Calculated properties

Formula & Space group & Functional & Pd–As nearest-neighbor distance [angstrom] & Pd–Cu nearest-neighbor distance [angstrom] & La–As nearest-neighbor distance [angstrom] \\
\hline
La2Pd4CuAs3 & P-4m2 & DFT (r2SCAN) & 2.46 & 2.48 & 3.29 \\